Computed values

Compound & Case & Functional & Remark & Result \\
\hline
a-Al$_{2}$O$_{3}$ with a surface OH coverage of 7.2 per nm² & reaction O-H* + Si(nBu)(OH)3 → O-Si(nBu)(OH)2* + H2O (Si(nBu)(OH)3 = butyltrihydroxysilane), 1.11 nm² supercell, gas pressure 10 Pa & transition-state theory on optB88-vdW//r2SCAN+rVV10 & r2SCAN+rVV10 missed its lab check on sticking probabilities; a lower path may exist; one patch of a glass that a learned potential made; the saddle covers only part of the step; the slab has a lower form; with estimated vibrations & base-10 logarithm of the unimolecular rate constant from the adsorbed state in s⁻¹ at 250 °C 0.9 \\
alpha-quartz silicon(IV) oxide & substitutional Ir on the Si site (Ir$_{Si}$), charge -3, spin 1, about C1 symmetry, nucleus: O with 1 Si at 1.69 Å and 1 Ir at 1.91 Å, part of the defect, 1.91 Å from the atom with the most spin & r2SCAN on HSE06 geometries & the ground state is unsure; the sign means little, as η is near 1 & oxygen-17 quadrupole coupling constant (QCC) -6.29 MHz \\